Calculated properties

Within r2SCAN+rVV10, SiP2N4S (P2_1) is found to have a computed E_g of 3.1 eV.